DFT results

LDA gives YLaSi2 (yttrium lanthanum silicide) (space group Amm2, #38) (in the unit cell of CaLaSi2) a computed energy gap of 0.00 eV.